At the r2SCAN+rVV10 level, Co substituting for Fe in LaFeCN in P4/nmm (1 in 8) (remark: doubtful: the cells may be in different spin or electronic states, so their differences needn't come from the stated change) shows a substitution energy of -0.58 eV.
At the GGA-PBEsol level, the (101) surface of Hf4SiP in P4/mcc (6.0 Å film) shows a work function of 3.46 eV.
According to r²SCAN, intermetallic Ta3NbPt5 in #44 has a volume of 16.3 Å³ per atom.
At the WC level, SrCo2N2 (strontium cobalt nitride) in #140 shows a volume of 14.6 Å³ per atom.